DFT results

Task: estimate the PBEsol result for HfSi2N4 (Pm).
Answer: density ρ 5.642 g cm⁻³, average distance from each atom to its closest neighbor 1.777 Å, b-axis lattice constant 3.057 Å, lattice constant c 7.897 Å, conventional-cell β 115.0 deg and mean separation ⟨d⟩ between hafnium and its 4 closest neighbors 2.008 Å

Q: What does PBEsol give for the (010) face of ZrCoH3 (Cmcm) (15.4 Å film)?
A: The work function is 4.81 eV.

Task: estimate the PBE result for the (11-20) face of CSi3 (P3m1) (5.1 Å film).
Answer: work function 5.12 eV

Q: What does PBE give for NaLiTaNbO6 (R3)?
A: The conduction-band effective mass is 1.40 mₑ.

Q: What does MEAM (force field) give for the (010) surface of NiCu5 (C2/m) (15.1 Å film)?
A: The surface energy σ is 1.44 J/m^2.

Q: What does HSE06 give for the (311) surface of cubic SrF2 (Fm-3m) (13.9 Å film) (remark: doubtful: the cell's symmetry or starting geometry may have kept it from a lower structure)?
A: The calculated minimum direct energy gap is 7.024 eV.

Q: What does PBEsol give for Ni2TaCo6Al3 (Pmm2)?
A: The ΔHf is -0.27 eV per atom.

Task: estimate the r2SCAN+D3(BJ) result for an ultrathin sheet of ZrTiP2Cl2 (Pm) (2 layers) (remark: doubtful).
Answer: CBM depth below vacuum 5.32 eV

Q: What does PBE+D3(BJ) give for ZnSiP2 (P3m1) (remark: doubtful: it includes the strain energy of another functional's geometry)?
A: The ΔHf is -0.17 eV per atom.
Experimentally, ZnSiP2 (I-42d) has a formation enthalpy of -123.9 kJ/mol, or -0.321 eV/atom.

Task: estimate the PW91 result for the (010) face of WRuO4 (Cmmm) (6.8 Å film).
Answer: surface energy σ 1.08 J/m^2

Q: What does PBE give for PdPtGeSi (Pmn21) (remark: doubtful: it includes the strain energy of another functional's geometry)?
A: The ΔHf is -0.52 eV per atom.

Q: What does PBE give for a neutral Mn vacancy in MnAu2Al (Fm-3m) (32-atom cell)?
A: The DOS near EF (about ±0.4 eV) is 0.425 states/eV per atom, the electron spin polarization in an energy window around EF is -28.78 %, the M_tot per cell is 27.31 Bohr magnetons and the max. atomic spin moment ms is 3.797 Bohr magnetons.